## In2SeS (space group Cm, no. 8)
PBE+D3(BJ) results
energy measured from that of the Pm ordering with an unlike-pair fraction of 50%: 1.198 meV/atom

## BAlSbAs (space group Cm, no. 8)
DFT (PBEsol) results
energy measured from that of the Pm ordering with an unlike-pair fraction of 50%: -38.62 meV/atom